| crystal | symmetry | system | theory | remark | result |
|---|---|---|---|---|---|
| Os2Al3 | I4/mmm, #139 | aluminum antisite on the osmium site | r²SCAN | - | relaxation volume (125-site supercell) 3.6 Å³; Bader charge of the antisite Al atom 0.85 e |
| initially bare wurtzite ZnO(10-10), after replacing 4.5 O per nm² by 2 Cl each | - | 1.34 nm² cell | r2SCAN+rVV10 | a rebuilt layer, which a real surface needn't reach; from a provisional projection | mean ICOHP of the intact back bonds to O before the modification (surface Zn bonded to 1 Cl of the added atoms) -2.19 eV; mean ICOHP of the intact back bonds to O after the modification (surface Zn bonded to 1 Cl of the added atoms) -2.10 eV |